Computed values

* Nb(CH3)2Cl* → Nb(CH3)2* + Cl* on the Si-terminated NbSi2(10-12) surface: rev-vdW-DF2 niobium-chlorine distance in the activated complex (bond being broken) 3.50 Å, magnitude of the imaginary frequency at the transition state in the rigid-slab approximation 101 cm^-1, q_ads(TS), net Bader charge -0.21 e, ZPE correction to the forward barrier -0.05 eV